[DFT-r2SCAN] wurtzite lithium bromide (#186): zinc-blende relative energy ΔEZB = 3 meV atom⁻¹